Computed values

* clean c-TaN(100) substrate, distorted, after O$_2$ adsorption, coverage 0.65 per nm², intact: r2SCAN+rVV10 (remark: this method missed its lab check; the thin slab distorts; the surface is metastable, as it has a lower form; at best metastable, as a reacted form is lower in r2SCAN+rVV10) adsorption energy (negative if bound) -4.04 eV
* Pt(PF3)4 adsorbed on hydroxylated α-Al2O3(0001), with 15.3 bridging OH per nm², coverage 0.73 per nm², intact: HSE06-D3//r2SCAN+rVV10 (remark: not checked against measurements) adsorption energy (negative if bound) -0.88 eV
* HCN adsorbate on the clean (111) surface of copper, coverage 1.14 per nm², intact: RPBE (remark: the same calculation in r2SCAN+rVV10 missed its lab check) adsorption energy (negative if bound) 0.29 eV
* 1,3-cyclohexadiene adsorbed on α-cristobalite SiO2(101) with 4.9 single silanols per nm², coverage 0.61 per nm², intact: ωB97M-V//r2SCAN+rVV10 (remark: the same calculation in r2SCAN+rVV10 missed its lab check) adsorption energy (negative if bound) -0.59 eV
* SiH2(NMe2)2 adsorbed on fluorinated monoclinic HfO2(-111), with 18.3 F per nm², coverage 0.76 per nm², intact: rev-vdW-DF2//r2SCAN+rVV10 (remark: not checked against measurements; the surface is metastable, as it has a lower form; a bond of the surface opens) adsorption energy (negative if bound) -1.22 eV
* Mo(CO)₆/hydroxylated m-ZrO₂(-111), bridging OH density 4.5 nm⁻², coverage 0.75 per nm², intact: RPA@PBEsol//r2SCAN+rVV10 (remark: not checked against measurements) adsorption energy (negative if bound) -0.55 eV
* 1,3-dimethylimidazol-2-ylidene adsorbed on Si(100)-(2×1), with one OH and one H on each dimer, and every OH on the same side of the row, coverage 0.85 per nm², intact: r2SCAN+rVV10 (remark: not checked against measurements; at best metastable, as a reacted form is lower in r2SCAN+rVV10) adsorption energy (negative if bound) -1.00 eV
* NF$_3$ adsorption on clean Ia-3 Y$_2$O$_3$(111), coverage 0.52 per nm², intact: rev-vdW-DF2//r2SCAN+rVV10 (remark: not checked against measurements; at best metastable, as a reacted form is lower in r2SCAN+rVV10) adsorption energy (negative if bound) -0.37 eV
* ZrCp(NMe2)3 adsorbed on bare Mo(110), coverage 0.89 per nm², intact: rev-vdW-DF2 (remark: the same calculation in r2SCAN+rVV10 missed its lab check) adsorption energy (negative if bound) -3.18 eV
* MoF$_6$ adsorbed on the clean RuAl(110) surface, coverage 1.00 per nm², intact: r2SCAN+rVV10 (remark: this method missed its lab check; partly dissociated, with a bond stretched by over 18%; at best metastable, as a reacted form is lower in r2SCAN+rVV10) adsorption energy (negative if bound) -3.25 eV
* ClF$_3$ on hydroxylated h-La$_2$O$_3$(0001) (10.0 OH/nm²), coverage 0.83 per nm², intact: rev-vdW-DF2//r2SCAN+rVV10 (remark: not checked against measurements; one of several forms of this termination; the surface is metastable, as it has a lower form; at best metastable, as a reacted form is lower in r2SCAN+rVV10) adsorption energy (negative if bound) -1.99 eV
* atomic F adsorbed on Mo/Si-terminated tetragonal MoSi2(110): r2SCAN+rVV10//rev-vdW-DF2 (remark: the same calculation in rev-vdW-DF2 missed its lab check) adsorption energy (negative if bound) -4.77 eV, formation energy (against HF(g) and H2(g)) -1.10 eV
* Ru(10$\bar{1}$1) with adsorbed cyclo-C(CHCH$_2$)CHCHCHCHCH: optB88-vdW//rev-vdW-DF2 (remark: the same calculation in rev-vdW-DF2 missed its lab check) adsorption energy (negative if bound) -3.76 eV, formation energy (against CH4(g) and H2(g)) 5.03 eV
* atomic Cl adsorbed on Al-terminated θ-CuAl2(001): optB88-vdW//rev-vdW-DF2 (remark: the same calculation in rev-vdW-DF2 missed its lab check) adsorption energy (negative if bound) -3.94 eV, formation energy (against HCl(g) and H2(g)) -1.73 eV
* Al(acac)(CH3)2 adsorbed on Al/Ir-terminated IrAl(110), acac: acetylacetonate: rev-vdW-DF2 (remark: this method missed its lab check; a bond is so stretched that an adsorbate may be little more than its pieces) adsorption energy (negative if bound) -1.91 eV, formation energy (against Al(s), CH4(g), H2O(g) and H2(g)) 2.76 eV
* Ti(CH3)Cl3 adsorbed on N/Ti-terminated TiN(100): r2SCAN+rVV10//rev-vdW-DF2 (remark: the same calculation in rev-vdW-DF2 missed its lab check) adsorption energy (negative if bound) -3.93 eV, formation energy (against Ti(s), CH4(g), HCl(g) and H2(g)) -7.08 eV
* acetylacetone (enol) adsorbed on Ge(100)-(2×1), with one OH and one H on each dimer, and every OH on the same side of the row, coverage 0.78 per nm², intact: r2SCAN+rVV10 (remark: not checked against measurements) adsorption energy (negative if bound) -0.70 eV
* Si$_3$H$_8$ adsorbed on the Si-terminated TiSi(210) surface (b < c < a): optB88-vdW//rev-vdW-DF2 (remark: the same calculation in rev-vdW-DF2 missed its lab check; an adsorbate has partly split) adsorption energy (negative if bound) -2.22 eV, formation energy (against SiH4(g) and H2(g)) -2.03 eV
* BF$_3$ on hydroxylated anatase TiO$_2$(001) with 4.7 terminal OH per nm², coverage 0.78 per nm², intact: r2SCAN+rVV10 (remark: not checked against measurements; the real surface's reconstruction is left out) adsorption energy (negative if bound) -1.00 eV
* β-phase Si$_3$N$_4$(0001) with 6.0 OH and 6.0 NH per square nanometre and SiH$_3$(NiPr$_2$) adsorbed on it, coverage 0.67 per nm², intact: r2SCAN+rVV10 (remark: not checked against measurements; the surface is metastable, as it has a lower form) adsorption energy (negative if bound) -0.77 eV
* HCl on an isolated h-BN monolayer (no support), coverage 0.74 per nm², intact: HSE06-D3//r2SCAN+rVV10 (remark: not checked against measurements) adsorption energy (negative if bound) -0.20 eV